{"formula": "B1 magnesium sulfide", "case": "temperature: 300, mass of: S, mass: 71.0", "xc": "Boltzmann equation in r²SCAN, with S's mass set to 71", "orientation-averaged phonon thermal conductivity at room temperature from the Boltzmann transport equation using r²SCAN and a modified mass for one element [W/(m·K)]": 16.48, "lattice thermal conductivity along the most conductive direction at room temperature (BTE, r2SCAN, atomic mass of one element changed) [W/(m·K)]": 16.48, "κ_lat along the lowest-conductivity axis (T = 300 K, BTE, r²SCAN, mass of one atomic species changed) [W/(m·K)]": 16.48, "ratio of κph along the most conductive direction to that along the least conductive at room temperature with one element assigned a different mass (Boltzmann transport, r²SCAN meta-GGA)": 1.00, "mean phonon thermal conductivity of the isotopically pure crystal at room temperature from the Boltzmann transport equation in r2SCAN, with the mass of one element altered [W/(m·K)]": 16.93, "mean fractional linewidth ⟨Γ/ω⟩ at room temperature from the phonon BTE (r2SCAN, one element assigned a different mass) [%]": 2.22}
{"formula": "Fe3Zn", "sg": "No. 65", "xc": "r²SCAN", "formation energy per atom [eV/atom]": 0.0}
{"formula": "NaCa2OsO6", "sg": "P21/c", "xc": "Meep, on r²SCAN", "extinction ratio of the wire grid at 365 nm [dB]": 16.8, "WGP transmission T (λ = 365 nm) [%]": 63}
{"formula": "Ag2SnSeS2", "sg": "No. 9", "case": "gap: HSE06, wavelength: 589, thickness: 500", "xc": "an independent-particle absorption spectrum (r²SCAN, shifted to HSE06's gap)", "computed blueshift of the optical absorption onset from the electronic band gap [eV]": 0.04, "n(589 nm)": 2.97, "optical birefringence at 589 nm": 0.286}
{"formula": "Mn3Pd5", "sg": "No. 65", "case": "j: 1.1, double counting: fixed, bands: r2scan, kelvin: 600", "xc": "r²SCAN+DMFT at 600 K with J = 1.1 eV and a fixed double counting", "sensitivity of the electrical resistivity to a factor-of-ten decrease in the assumed scattering rate [%]": 31, "S²σ (paramagnetic, DMFT, T = 600 K) [μW/(cm K²)]": 5.2, "paramagnetic-state electron thermal conductivity at 600 K from dynamical mean-field theory [W/(m·K)]": 23.0}
{"formula": "LiLa3Al2", "sg": "No. 164", "xc": "r²SCAN", "mass density [g/cm3]": 4.69, "ΔE vs. competing phases [meV/atom]": 47, "atomization energy per atom [eV/atom]": 3.70, "Fermi-level density of states [per eV per atom]": 0.90}
{"formula": "Ca30FeVO32", "sg": "No. 123", "xc": "r²SCAN+U", "remark": "without scattering by spins", "a-axis lattice thermal conductivity κ_lat at room temperature (r2SCAN+U, phonon BTE) [W/(m·K)]": 12.51, "b-axis κL at room temperature from the phonon BTE with r2SCAN+U [W/(m·K)]": 12.51, "r²SCAN+U Boltzmann transport lattice thermal conductivity κ_lat along [001] at room temperature [W/(m·K)]": 13.00, "lattice thermal conductivity along the most conductive direction at room temperature (BTE, r2SCAN+U) [W/(m·K)]": 13.00, "average lattice thermal conductivity of the isotopically pure crystal at room temperature (BTE, r2SCAN+U) [W/(m·K)]": 12.78}
{"formula": "Ti3C2N", "sg": "Immm", "xc": "r²SCAN", "electron-phonon resistivity at 300 K [μΩ cm]": 13}